We ran LAK on r2SCAN geometries on an In atom (bonded to 6 O; 3.52 Å from the defect) at interstitial H (charge -1; as H on metal; nearest metals Zn at 1.7 Å, Zn at 1.7 Å, Ga at 2.2 Å, In at 2.8 Å and In at 3.0 Å) in amorphous-phase InGaZnO4 (remark: such values missed their lab check, which had only other elements; a learned potential made the glass; usually not the lowest form at this charge; the sign means little, as η is near 1) and found that its ¹¹⁵In nuclear quadrupole coupling constant (C_Q) is -107 MHz.